Simulation summary

With a collision-limit estimate on r2SCAN-D4//PBE0-D3(BJ), we obtain for the gas-phase reaction [V(NH2)4]2 → 2 V(NH2)4 (remark: not checked against measurements; a ground state's spin is unsure) an upper bound on log10(k∞/s⁻¹) at 200 °C of 11.8.

Calculations on an O atom (bonded to 1 In and 2 Ga; 1.90 Å from the defect) at an O vacancy holding one H (charge +1; as H on metal; the missing O was bonded to 2 In and 1 Ga; nearest metals Ga at 1.5 Å, In at 2.2 Å, In at 2.7 Å, Ga at 3.5 Å and Ga at 3.6 Å) in amorphous InGaZnO$_{4}$ cooled from the melt at 270 K/ps with DFT-r2SCAN (remark: not checked against measurements; a learned potential made the glass; without the cell's charged background, about 0.2 eV higher per unit of positive charge; with the core hole its sign may differ) yield an initial-state ΔBE(O 1s) vs. the O mean in the defect-free film of 0.17 eV and an O 1s binding energy shift in the initial-state approximation, relative to the same atom without the defect of 0.07 eV.